Computed values

HfSiO4 (I41/amd), Si on Hf's site, charge +1, spin 1/2, about C1 symmetry, nucleus: Si with 5 O at 1.74 to 1.87 Å and 1 Si at 2.54 Å, part of the defect, 3.05 Å from the atom with the most spin; hybrid DFT (HSE06) (remark: a lower, rearranged state exists; the isotropic part lacks core polarization); eigenvalue of A(²⁹Si) closest to zero -0.04 MHz; intermediate-magnitude principal value of the ²⁹Si hyperfine tensor 1.05 MHz; ²⁹Si principal hyperfine coupling constant of largest magnitude 1.24 MHz
amorphous AlF₃ model, reaction Al(HCOO)3* → Al vacancy + Al(HCOO)3(g) at a top Al atom (originally bonded to 5 F), simulation cell with a 1.39 nm² cross-section parallel to the surface; HSE06-D3(BJ)//r2SCAN+rVV10 (remark: not checked against measurements; one site of one small amorphous model); energy to desorb the etch product 4.00 eV
α-quartz SiO2(0001) with 9.7 geminal silanols per nm², after adsorbing 0.7 HF per nm², reaction HF(g) → HF(surface, split or whole), 1.44 nm² cell; rev-vdW-DF2//r2SCAN+rVV10 (remark: not checked against measurements); mean energy of reaction for building up this coverage from zero -0.63 eV
SiClOC(CH3)(CHC(CH3)(O)) adsorbed on Si-terminated CoSi2(111); rev-vdW-DF2; q_Bader(ads) -1.17 e; ΔΦ_ads at an area of 1.12 nm² per adsorbate -0.41 eV; highest harmonic vibrational frequency of the adsorbate 3037 1/cm
non-crystalline Al₂O₃ with 7.2 surface OH groups per square nanometer, reaction OH* + pyrrole → NC4H4* + H2O, 1.11 nm² supercell, gas pressure 10 Pa; transition-state theory on rev-vdW-DF2//r2SCAN+rVV10 (remark: this method missed its lab check on sticking probabilities; one patch of a glass that a learned potential made; other bonds change too; the slab has a lower form); base-10 logarithm of the reverse rate coefficient in s⁻¹ at 250 °C 12.4; log10 γ (γ = reaction probability per collision) at 250 °C -11.0
F substituting for one Rh atom 4.5 Å beneath the stepped Rh(211) surface; rev-vdW-DF2 (remark: this method missed its lab check on pure metals); incorporation energy of F in place of Rh (F supplied by gaseous HF minus ½ H₂, displaced atom going to crystalline Rh) 3.67 eV
gaseous AlMe2(NSi2H6), name: (disilylamido)dimethylaluminium; ωB97X-D3(BJ); ZPE 3.531 eV
gas-phase elimination of an atomic oxygen anion from WO(OH)⁻ to leave W(OH); ωB97M-V//ωB97X-D3(BJ) (remark: not checked against measurements; a ground state's spin is unsure); D(0 K) 7.50 eV
the reaction CH3C(O)2CHC(CH)O* → CH3C(O)2CC(CH)O* + H* on Ru(10-15); rev-vdW-DF2 (remark: this method missed its lab check); activation energy from the adsorbed reactant 0.52 eV
InGaZnO₄ with an amorphous structure, Zn atom (bonded to 4 O; 3.46 Å from the defect) at an O vacancy (charge +2; the missing O was bonded to 2 Ga and 1 Zn; nearest metals Ga at 2.3 Å, Zn at 2.4 Å, Ga at 2.4 Å, Ga at 3.1 Å and In at 3.5 Å); DFT (r2SCAN) (remark: such values missed their lab check; a learned potential made the glass); nuclear quadrupole coupling constant C_Q of ⁶⁷Zn 20.0 MHz; η (EFG) 0.36
the reaction Mo(PF)* → Mo* + PF* on Mo(110); optB88-vdW//rev-vdW-DF2 (remark: the same calculation in rev-vdW-DF2 missed its lab check); activation energy from the adsorbed reactant 0.71 eV
bare, unpassivated (110) RuAl, N atom (bonded to H and 2 C, and to Ru of the surface) of intact adsorbed HNEt2, adsorbate coverage of 1.00 per nm²; RPBE ΔSCF on r2SCAN+rVV10 geometries (remark: not checked against measurements); core-level N 1s binding-energy shift (relative to N bonded to H and 2 C in gaseous HNEt2, after adding the adsorbate-free surface's work function) 0.25 eV
InAs (F-43m) with S replacing 1.56% of the As atoms (2.8×10²⁰ cm⁻³), ordered neutral dopants, r2SCAN+rVV10 lattice parameters of the pristine host, spin-orbit coupling neglected; LAK on r2SCAN geometries (remark: the same calculation in HSE06 missed its lab check); calculated band-gap change ΔEg for jellium electron doping of the pure host to the same carrier concentration -0.004 eV
amorphous In-Ga-Zn-O (In:Ga:Zn = 1:3:2), O atom (bonded to 1 In and 2 Ga at 1.85 to 2.22 Å), quenched, defect-free, sample ID 2; r2SCAN with semicore states (remark: such values missed their lab check; a learned potential made the glass); ¹⁷O quadrupole coupling C_Q (eQV_zz/h) 4.95 MHz
the gas-phase reaction Hf(N(CH3)2)3Cp → Hf(CH3NCH2)(N(CH3)2)Cp + HN(CH3)2; r2SCAN+rVV10//PBE0-D3(BJ) (remark: not checked against measurements); reaction enthalpy at 298 K 222.2 kJ/mol
the gas-phase abstraction Ir(acac)(cod) + H → Ir(cyclo[CH2CH2CHCHCH2CHCHCH])(acac) + H2, acac: acetylacetonate, cod: 1,5-cyclooctadiene; PBE0-D3(BJ)//ωB97X-D3(BJ) (remark: the same calculation in ωB97M-V missed its lab check on activation energies); enthalpy of activation at 298 K (doublet pathway, from separated reactants) 2.5 kJ/mol